DFT results

DFT-HSE06 gives In2AlAs3 [C2221] a calculated minimum vertical band gap of 1.206 eV.

r2SCAN+D3(BJ) predicts that Hf2VSnSe8 [P2/m] (remark: not the ground state; doubtful) has a density of states within about 0.4 eV of the Fermi energy of 0.297 states/eV per atom.

DFT-HSE06 predicts that Ge substituting for Sn in Cu3Sn2Bi [P63/mmc] (1 in 12) has a substitution energy of 0.48 eV.

r2SCAN+rVV10 predicts that As_Se (4-fold site) in dilanthanum triselenide [P21/m] (1/24 substitution) has a net spin magnetisation per cell of 1 Bohr magnetons and a maximum local spin moment of 0.424 Bohr magnetons.

HISS gives the (110) surface of Nb5Mo [P4/mmm] (4.6 Å film) a calculated electronic band gap of 0.00 eV.

DFT-r2SCAN gives the HfMoN2(010) surface [Pnma] (7.5 Å thick film) a surface energy γ of 2.42 J m⁻².

DFT-PBEsol predicts that Tl2HgSnS4 [C2] has a harmonic average of the effective mass of holes over crystal directions of 0.508 m₀.

DFT-HSE06 predicts that Vac_C[0] (next to 6 V) in TiVInC [P-3m1] (32-atom simulation cell, with respect to the elemental phases) (remark: doubtful: it includes the strain energy of another functional's geometry) has a defect formation energy of 2.25 eV.

DFT-r2SCAN gives Bi_Sb[0] in Sc2SbBi [R-3m] (28-atom simulation cell, with respect to the elemental phases) a defect formation energy of 0.57 eV.

DFT-PBEsol gives Ti6Ag5Au3 [Amm2] a formation energy per atom of -0.22 eV/atom.

DFT-r2SCAN predicts that V2W [C2/m] has a Debye temperature derived from elastic moduli of 355.4 K.

r2SCAN+D3(BJ) predicts that Pb substituting for Sb (site 2 of 2) in AuSb4Te7 [P-3m1] (1 in 12) has a substitution energy of -0.52 eV.